Computed values

- Sc3Ni2Pt [P-3m1]: DFT-LDA formation energy per atom -0.77 eV atom⁻¹
- Al5As2P3 [R3m]: DFT (r2SCAN) atomic volume 21.5 Å³ per atom
- Pt5AlGa [P4/mmm]: DFT (PBEsol) (remark: without LO-TO splitting) top zone-centre optical mode 251 cm⁻¹
- YZrIr2Al [I-4m2]: DFT (r2SCAN) atomic volume 19.9 Å³ per atom
- AgZnGe [F-43m]: rev-vdW-DF2 minimum optical phonon frequency ω_min at the Γ point (imaginary modes negative) 125.0 cm⁻¹
- Hf2ZrIn3 [Cmmm]: DFT (PBEsol) Debye temperature ΘD from the average sound velocity 279.7 K
- Na2SiSeO6 [R3], +2.25% biaxial strain in the (11-20) plane: evGW0@r2SCAN calculated band-gap energy 6.07 eV
- GaAl3As4 [Amm2]: DFT (PBEsol) minimum optical phonon frequency ω_min at the Γ point (imaginary modes negative) 62.08 cm⁻¹, directionally averaged lattice thermal conductivity κL at room temperature 38.18 W/(m·K), Tr(κL)/3 at room temperature with zero isotopic mass variance 38.52 W/(m·K)
- Ru5Al [P-6m2]: DFT (r2SCAN) atomic volume 13.6 Å³ per atom
- Sc2Se3 [C2/c]: PET-OMAD-S (machine-learned potential) Hill-averaged shear modulus GH 35.95 GPa, isotropic Young's modulus in the Voigt–Reuss–Hill (VRH) scheme 87.13 GPa, isotropic Poisson ratio (VRH) 0.212, longitudinal sound velocity vl (polycrystalline) 4.582 km s⁻¹, shear sound speed (polycrystalline) 2.770 km s⁻¹, Debye temperature ΘD from the average sound velocity 319.8 K
- NaYSeTe [I212121]: DFT (r2SCAN) maximum distance from Te to its first-shell neighbors 3.140 Å
- Cd2MgSeTe2 [P3m1]: DFT (PBEsol) stiffness matrix element C13 29.52 GPa, stiffness matrix element C33 68.04 GPa, stiffness matrix element C44 11.89 GPa, isotropic Poisson ratio (VRH) 0.354, longitudinal sound velocity vl (polycrystalline) 3.445 km s⁻¹, shear sound speed (polycrystalline) 1.637 km s⁻¹